Simulation summary

r²SCAN gives lead palladium chloride (Pb2PdCl6) [No. 12] a net moment of 0.00 μB/atom.
r²SCAN+D4 gives LaOI [No. 129] a density of 5.83 g/cm³ and an energy above competing phases of -180 meV/atom.
r²SCAN+rVV10, against HSE06's band edges predicts that C on N's site in Sr4N2ICl [R-3m] has a defect's deepest level, from the nearer band edge of 0.95 eV, a defect's donor level, below the conduction-band bottom of 1.92 eV, a defect's acceptor level, above the valence-band top of 1.96 eV and a defect's classical barrier to capture of 0.68 eV.
VASP (PBE+U) gives Hg incorporated in a layer of Ga21In15N36 800 nm thick with a dopant density of 4e17 per cm³ a log10 of the SRH lifetime of -5.79 s and an open-circuit voltage of 1.49 V.